{"compound": "aqueous [In(C9H6NO)(H2O)4]²⁺", "system": "octahedral, singlet, ligand bound by 1 phenolic O and 1 ring N; ligand, in any protonation state: 8-hydroxyquinolinate", "method": "B3LYP-D4/C-PCM with no outer waters", "remark": "a structure keeps a stray imaginary mode", "highest vibrational wavenumber in the harmonic approximation [cm-1]": 3804}
{"compound": "the reaction MoH2(cyclo[C(CHCH3)CHCHCHCH])(EtCp)* → MoH2(EtCp)* + cyclo[C(CHCH3)CHCHCHCH]* on Mo(110)", "method": "rev-vdW-DF2", "remark": "this method puts whole depositions too far uphill", "reaction energy E_rxn, non-interacting separate adsorbates [eV]": -0.28}
{"compound": "intermediate in the gas-phase ligand metathesis BF₃ + BCl₃ → BClF₂ + BCl₂F", "system": "spin multiplicity 1, containing both the breaking and the forming bonds", "method": "r2SCAN-D4//ωB97X-D3(BJ)", "remark": "not checked against measurements", "relative enthalpy at 298 K (vs. separated reactants) [kJ/mol]": 55.0}
{"compound": "Mo on the Si site at the Σ11 (113)[11̄0] symmetric tilt grain boundary in fluorite CoSi₂", "system": "area per solute atom of 0.94 nm²", "method": "RPBE", "remark": "not checked against measurements", "energy of the solute at its most stable segregation site minus that on a substitutional site in bulk CoSi₂ [eV]": -0.22}
{"compound": "bare Ru(0001) surface", "system": "(cyclopentadienyl)tris(dimethylamido)hafnium adsorbed on a full inhibitor layer of pyridine (bound by pyridine → pyridine*; 2.5 per nm²), surface cell area 1.57 nm², p = 10 Pa", "method": "transition-state theory on optB88-vdW//r2SCAN+rVV10", "remark": "not checked against measurements; with estimated vibrations", "base-10 logarithm of the equilibrium fractional coverage of the intact adsorbate at 250 °C, without reactions": -5.8}
{"compound": "wet-etch step in which aqueous OH⁻ breaks the Ge-Si bond of the SiGe cluster model GeH(SiH₃)(OH)-SiH₃", "system": "3 additional explicit H₂O, etchant at 1 mol L⁻¹, associative reaction path", "method": "r2SCAN-D4/SMD//B3LYP-D4", "remark": "this method missed its lab check; the change with temperature is unreliable; ωB97M-V's barriers for Ge and SiGe are far above those from measured etch rates", "log10 of the Eyring rate constant per bond (s⁻¹) at 80 °C and 1 M etchant": -0.8}
{"compound": "tetragonal RhLi₄H₅", "space_group": "I4/mmm, No. 139", "system": "r2SCAN-relaxed structure", "method": "HSE06", "Sharvin conductance per unit area through the (001) plane [×10¹⁵ S/m²]": 0.401, "Sharvin conductance per unit area through the (100) plane [×10¹⁵ S/m²]": 0.354, "Sharvin conductance per unit area through the (110) plane [×10¹⁵ S/m²]": 0.343, "Sharvin conductance per unit area through the (101) plane [×10¹⁵ S/m²]": 0.407, "Sharvin conductance per unit area through the (111) plane [×10¹⁵ S/m²]": 0.411}
{"compound": "the reaction SiF3N(CH3)2* → SiF2N(CH3)2* + F* on Si-terminated tetragonal MoSi2(112)", "method": "rev-vdW-DF2", "remark": "this method missed its lab check", "intrinsic activation energy of the surface step, from the adsorbed reactant [eV]": 0.51, "apparent activation energy relative to the gas-phase reactant [eV]": -0.32}
{"compound": "elementary step CNH₂* + * → CNH* + H* on Mo₃Si(110) with Si termination", "method": "r2SCAN+rVV10//rev-vdW-DF2", "remark": "not checked against measurements", "reaction energy E_rxn, non-interacting separate adsorbates [eV]": 0.53}
{"compound": "c-silicon", "system": "substitutional Se impurity, μ_tot(q = +2) = 0 μB, μ_tot(q = +1) = 1 μB", "method": "DD-r2SCAN", "remark": "such values missed their lab check", "E_em for electron capture at q = +2 (vertical, if radiative) [eV]": 0.66, "E_opt (vertical), electron photoionization to the conduction band from charge +1 [eV]": 0.72, "vertical emission energy for radiative hole capture at charge state +1 [eV]": 0.43, "vertical valence-band-to-defect transition energy, initial charge +2 [eV]": 0.49}
{"compound": "perovskite (SrTiO₃)_4 cell with N occupying 2 of the O positions and 1 more left vacant", "system": "most favorable arrangement found, cell and ions relaxed, space group P1, pseudo-cubic axes with a ≤ b ≤ c, monodomain fixed-strain response at 0 K", "method": "r2SCAN+rVV10 with PBEsol's Born charges and ε∞", "remark": "this method missed its lab check; the cell is polar, so this may be a frozen ferroelectric's response; omits the quantum motion that keeps real SrTiO3 non-polar", "mean static relative permittivity": 67.4, "static k-value in the a direction": 64.0, "static dielectric constant along b": 57.3, "total (ionic + electronic) dielectric constant in the c direction": 80.8}
{"compound": "free-standing ZrO₂ slab (parent phase: monoclinic P21/c, orientation: (1̄01), cation layers: 8)", "system": "pristine surfaces, ε_biaxial = +3%", "method": "LDA on r2SCAN+rVV10 geometries", "remark": "not checked against measurements", "surface energy per unit area (mean of both faces, relative to the equally strained crystal) [J/m²]": 1.32, "energy above the unstrained bulk P21/c phase [meV per cation]": 504.6, "energy of the corresponding bulk at the same strain with respect to unstrained monoclinic (P21/c) bulk [meV per cation]": 116.8, "magnitude of the vacuum potential step across the slab [eV]": 0.00}
{"compound": "alpha-beryllium oxide", "system": "substitutional Sb impurity at the Be site, charge +1, defect conc. 1E20 cm-3, w/o free-carrier scattering", "method": "r2SCAN + T-matrix and Boltzmann transport", "remark": "this method missed its lab check on dopants that give free carriers; the defect's scattering is probably a little low", "300 K lattice thermal conductivity k_⊥c [W/m-K]": 104, "κ_ph(300 K) along c [W/m-K]": 111}
{"compound": "aniline adsorbed on amorphous HfO2 with 6.7 OH per nm²", "system": "molecularly adsorbed at 0.84 per nm²", "method": "HSE06-D3//r2SCAN+rVV10", "remark": "not checked against measurements; one small patch, and a learned potential made the glass", "ΔE_ads (negative means binding) [eV]": -1.51}
{"compound": "OH-for-Se substitution in a free-standing octahedral (1T) SnSe₂ monolayer", "method": "r2SCAN+rVV10", "remark": "a shallow level, mostly set by the cell's size; depends on the cell's size; such values missed their lab check", "(+/0) CTL above the VBM [eV]": 0.77, "(+/0) CTL below the CBM [eV]": 0.34, "absolute (+1/0) transition level (vacuum level = 0) [eV]": -5.57}
{"compound": "methylated a-SiO₂ slab modeling SiOCH, bearing 2.8 Si-CH₃ groups and 1.4 OH groups per nm²", "system": "pentanenitrile adsorbed, supercell area of 1.45 nm²", "method": "transition-state theory on rev-vdW-DF2//r2SCAN+rVV10", "remark": "not checked against measurements; one patch of a glass that a learned potential made; the slab may have a lower form", "k_B T² d ln k_des/dT for molecular desorption at 250 °C [eV]": 0.75, "common logarithm of k_des in s⁻¹ for the molecularly adsorbed species leaving intact at 150 °C": 8.7, "common logarithm of k_des in s⁻¹ for the molecularly adsorbed species leaving intact at 250 °C": 10.4, "common logarithm of k_des in s⁻¹ for the molecularly adsorbed species leaving intact at 350 °C": 11.5, "common logarithm of k_des in s⁻¹ for the molecularly adsorbed species leaving intact at 450 °C": 12.3}
{"compound": "O vacancy near the interface of an amorphous HfO₂ layer on a WS₂ monolayer", "system": "within a-HfO₂, 1.1 Å beyond interface 1, first shell of 2 Hf", "method": "r2SCAN+rVV10", "remark": "one site in one model; shallow levels aren't counted; the defect moves or rebonds away from this site; a lower structure may be missing", "stable charge state across the band gap of monolayer WS₂ [e]": 2}
{"compound": "O vacancy–Cl complex near the amorphous Al₂O₃/bixbyite In₂O₃(001) interface", "system": "depth in a-Al₂O₃ = 1.9 Å, relative to interface 1", "method": "HSE06", "remark": "one site in one model; shallow levels aren't counted", "equilibrium charge state at any Fermi energy within the band gap of bixbyite-phase In₂O₃ [e]": 1}
{"compound": "otherwise H-covered 4H-SiC(0001̄)", "system": "reaction SiH2(g) + CH3* → CH2(SiH3)* (insertion in a surface bond) at a surface C atom, adjacent C-H group, surface supercell of 0.98 nm²", "method": "r2SCAN+rVV10", "remark": "a structure isn't fully relaxed", "ΔE_ZPE of the TS with respect to the separated reactants [eV]": 0.01, "change in zero-point energy on adsorption, before reaction [eV]": 0.07, "ZPE contribution to the overall reaction energy, from the separated reactants to the product [eV]": 0.09}
{"compound": "cubic strontium titanate", "system": "substitutional Co impurity at the Ti site", "method": "DD-RSH-CAM", "remark": "this method missed its lab check on levels", "zero-phonon transition energy for hole capture by the q = -2 defect [eV]": 2.20, "relaxation energy for hole capture in charge state -2 [eV]": 1.06, "mean phonon energy of the q → q + 1 hole-capture transition with q = -2 [meV]": 91, "classical activation barrier to radiationless hole capture at a centre of charge -2 [eV]": 0.30, "emission peak energy for radiative hole capture in charge state -2 [eV]": 1.14, "emission FWHM at 300 K for hole capture in charge state -2 [eV]": 0.75}
{"compound": "gaseous Cr(CO)6", "system": "name: hexacarbonylchromium", "method": "ωB97M-V without VV10//ωB97X-D3(BJ)", "remark": "not checked against measurements", "α_iso (static, electronic) [Å3]": 18.4}
{"compound": "cubic nickel monoaluminide", "space_group": "Pm3̄m, No. 221", "system": "self-supporting film (orientation (110), thickness 0.61 nm), 3 atomic planes, ordered array of 8.6 F adatoms per nm² on the upper surface", "method": "RPBE on rescaled r2SCAN geometries", "density of states at the Fermi energy per conductor atom [states/(eV atom)]": 0.534}
{"compound": "gaseous Co(NMe2)⁺", "system": "quartet, cation of: (dimethylamido)cobalt", "method": "ωB97X-D3(BJ)", "zero point energy (ZPE) [eV]": 2.206}
{"compound": "aqueous cleavage of the Si-O bond of SiF2-O in the ring SiF2O(SiH2O)3 (a cluster model of SiO2) by acid hydrolysis with H3O⁺", "system": "3 additional explicit H₂O, etchant at 1 mol L⁻¹, associative reaction path", "method": "r2SCAN-D4/SMD//B3LYP-D4", "remark": "this method missed its lab check; probably too high, as the hydronium must stay beside the bond", "Int3 adduct free energy vs. free reactants (25 °C) [kJ/mol]": 73.3, "relative free energy of the product complex (PC) at 25 °C, with the sum of the isolated reactants set to zero [kJ/mol]": 49.5}